DFT results

formula & symmetry & system & method & remark & result \\
\hline
Ti$_{7}$MnAl$_{24}$ & P4/mmm & double counting: fixed, bands: pbesol, kelvin: 600 & PBEsol+DMFT at 600 K with a fixed double counting, paramagnetic & - & DMFT spectral gap in the paramagnetic state 0.0 eV; effective mass enhancement from dynamical mean-field theory 1.81; γ per formula unit (DMFT) 71.6 mJ/(mol K²); DMFT persistent local moment 1.86 μ_B; DMFT instantaneous local magnetic moment 2.6 μ_B \\
Mg$_{3}$SnP$_{2}$Se$_{2}$ & Pmn2$_{1}$ & - & r²SCAN+rVV10 & - & atomic volume 26 Å³ per atom \\
SbTe$_{2}$ & C2/m & non-spin-polarized & r²SCAN+rVV10 & - & atomic volume 33 Å³ per atom \\
Nb$_{2}$SiO$_{7}$ & P2 & - & r²SCAN+rVV10 & - & D$_{calc}$ 4.21 g/cm^3; formation energy ΔE$_{cp}$ relative to the most competing phases 21 meV per atom; cohesive energy per atom 6.78 eV per atom \\
Ta2ReSi & P42/n & (120) surface & r²SCAN & - & workfunction 4.3 eV \\
Mg$_{2}$Cr$_{2}$S$_{5}$ & C2/m & - & r²SCAN+rVV10 & the magnetic order is undecided & maximum on-site magnetic moment 2.80 μ_B; volume magnetization μ$_{0M}$ 0.43 T; energy advantage of parallel spin alignment over the best alternative arrangement 0.0 meV per magnetic atom \\
MnTaN & P4/nmm & - & PBEsol & - & magnetization M 0.3 μB/atom \\
lithium iron(III) pyrophosphate (LiFeP$_{2}$O$_{7}$) & P$\bar{1}$ & (011) surface & r²SCAN+U & - & E$_{vac}$ − E$_{VBM}$ 8.2 eV \\
ZnSn$_{2}$SiO$_{5}$ & P1 & - & r²SCAN+rVV10 & - & theoretical direct gap E$_{g}$^dir 0.33 eV \\
YRh(BO3)2 & P-3 & - & r²SCAN & - & atomic volume 12 Å³ per atom \\
cesium cyanide (CsCN) & R3m & - & AFQMC on cohesion (against r²SCAN) & - & AFQMC correction to the cohesive energy 0.09 eV per atom \\
Ga$_{2}$SiO$_{3}$ & P1 & - & r²SCAN & - & heat of formation -2.0 eV per atom \\